DFT results

Task: estimate the DFT-r2SCAN result for Ag6Ga5Al (No. 12).
Answer: ΔEf 0.04 eV/atom

Q: What does DFT-r2SCAN give for BiPoO4 (No. 9)?
A: The 6s orbital population per Bi atom (occupied states) is 1.8, the DOS-weighted average of E − E_VBM over occupied Bi 6s states is -7.74 eV, the 6p orbital population per Bi atom (occupied states) is 1.3, the DOS-weighted average of E − E_VBM over occupied Bi 6p states is -3.53 eV, the 6p orbital population per Po atom (occupied states) is 1.5 and the DOS-weighted average of E − E_VBM over occupied Po 6p states is -4.53 eV.

Task: estimate the r2SCAN+rVV10 result for ordered TlSe0.5S0.5 (No. 69).
Answer: mean atoms-in-molecules (AIM) basin volume for Tl 25.1 Å³, mean atoms-in-molecules (AIM) basin volume for Se 30.1 Å³ and mean atoms-in-molecules (AIM) basin volume for S 28.2 Å³

Task: estimate the r2SCAN shifted to the HSE06 gap result for RaSeO3 (No. 11).
Answer: refractive index n (λ → ∞) 1.81, electronic dielectric constant 3.27, optical constant n at 589 nm 1.83, birefringence in the long-wavelength limit 0.119, birefringence at 589 nm 0.127 and Abbe number (νd) 43